DFT results

## rutile GeO2 (P42/mnm, no. 136), Al-for-Ge substitution (AlGe), in its lowest form at each charge
HSEsol results
remark: not checked against measurements
trap level E_t − E_v (0/-1): 0.16 eV
pressure derivative of the (0/-1) level position above the valence-band maximum: -3 meV/GPa
d(E_C − E_T)/dp, 0/-1 level: 55 meV/GPa